Li2BiSeBr3 (R3m, no. 160) by r2SCAN → m_h* along the heaviest direction 5.69 m_0, m*_DOS,h 6.12 m_0, vertical energy spacing from the valence band edge to the next band below 0.91 eV, smallest energy separation to the next band among states near the valence band maximum 0.75 eV, avg. intralayer hole eff. mass 1.89 m_0
RbGaSiF6 (F-43m) by HSE06 → calculated smallest valence-to-conduction band separation at the same k-point 6.63 eV
Rb2Zr5Se6S2 (P-3m1, no. 164) by r²SCAN, for the best-conducting or the mean polarisation (remark: above a zero of ε1 at 1.76 eV that is too damped to count) → lowest plasmon energy ħω_p (highest-conductivity or averaged polarization) 15.11 eV
Li3CuCl4 (Pm-3m, no. 221) by r²SCAN+rVV10 → total magnetic moment per atom 0.0 μ_B/atom
CaPb2Bi2Sb2 (R-3m, no. 166) by r2SCAN → total magnetic moment per atom 0.0 μ_B/atom
Os2BeSi (Fm-3m, no. 225) by r2SCAN → calculated density 14.74 g cm⁻³, atomisation energy per atom 6.48 eV/atom, N(E_F) 0.505 per eV per atom
Pd3P2S8 (P-3m1, no. 164) by r2SCAN → high-frequency dielectric constant 6.45
NaTl2VO4 (Imm2) by r²SCAN, averaged at 300 K → average hole effective mass 1.21 m_0
LiTaMoO6 (R3) by r²SCAN with independent particles and G0W0's gap, at long wavelengths → long-wavelength birefringence in the independent-particle approximation 0.111, static refractive index in the independent-particle approximation 2.25
BaAuGe (Fmm2, no. 42) by r2SCAN → average volume per atom 28 Å³/atom
NbRuPt4Si (P4/mmm) by r2SCAN → largest site-resolved magnetic moment 0.40 Bohr magnetons, μ_0M 0.06 T, absolute spin polarisation at the Fermi level 54 %, energy gain of the FM state over the most stable alternative spin configuration 5 meV per magnetic atom
Co2AsO6 (P312) by r2SCAN → total magnetic moment per atom 0.6 μ_B/atom
BiAsSe3 (R3m, no. 160) by HSE06 → calculated bandgap 0.8 eV
CuSbTe2 (P63mc, no. 186) by derived from a calculation of effective masses (r²SCAN on HSE06's structure, without spin-orbit coupling) → conduction-band complexity factor 6.8
KMgAs (P4/nmm, no. 129) by HSE06 → calculated smallest valence-to-conduction band separation at the same k-point 1.98 eV
Y4C4I3 (C2/m) by r²SCAN+rVV10 → average in-plane plasma frequency 3.52 eV
MgNb2O6 (Pbcn, no. 60) by r²SCAN+rVV10 → calculated density 5.02 g cm⁻³, E_compound − E_competing phases -59 meV per atom, atomisation energy per atom 6.64 eV/atom; vs measured: density 5.04 g/cm³ (columbite)
KBaP (F-43m, no. 216) by r2SCAN → calculated density 3.09 g cm⁻³, E_compound − E_competing phases 15 meV per atom, atomisation energy per atom 2.97 eV/atom
MoAl3B8 (Fmmm, no. 69) by a learned potential, at 300 K with vibrations, on a structure that the potential relaxed and DFT didn't → volume at 300 K from a machine-learned potential including vibrational effects 8.57 Å³/atom
NbSiP (P4/nmm) by r2SCAN → highest Γ-point phonon frequency without LO–TO splitting 457 1/cm, lowest optical phonon frequency 104 1/cm, r.m.s. frequency √⟨ω²⟩ of the vibrational modes 277 1/cm
La3MgON3 (R3m, no. 160) by r2SCAN → calculated density 5.96 g cm⁻³, E_compound − E_competing phases 85 meV per atom, atomisation energy per atom 5.64 eV/atom
CsHfIO6 (P312, no. 149) by derived from perturbation theory for the dielectric response (r²SCAN) → maximum principal refractive index n_max 1.79, largest principal component of the Born dynamical charge on hafnium 5.56 e
L12 NbRh3 by PBEsol → phonon-limited electrical resistivity at 300 K in the lowest-resistivity direction 8.11 μΩ·cm, electrical resistivity anisotropy ratio (max/min) 1.00, square-wire resistivity ρ (w = 8 nm, T = 300 K) 19.3 μΩ·cm
La2Zn2I (R-3m, no. 166) by r2SCAN → transport spin polarization (negative if minority spins dominate) 0.0 %, minimum plasma frequency over all directions 0.46 eV, free-carrier plasma frequency along the direction where it is highest 1.07 eV, resistivity–mean free path product 126.3 10⁻¹⁶ Ω m², ρλ figure of merit along the optimum axis 95.2 10⁻¹⁶ Ω m², resistivity times electron mean free path along the axis where the product is largest 364.5 10⁻¹⁶ Ω m²